Calculated properties

r2SCAN on r2SCAN+rVV10 geometries run on a-Si₃N₄, reaction Si-N + NH3 → Si-NH2 + H-N of one molecule with one Si-N bond, at one 1.8 Å bond picked for a low transition state, with the attacked Si bonded to 4 N, and the leaving N to 3 Si at angles of 114° and 115° to the bond (remark: not checked against measurements; a learned potential made the glass; other bonds change too) finished: energy of the pre-reaction complex relative to the gas-phase molecule and the bare glass = -0.40 eV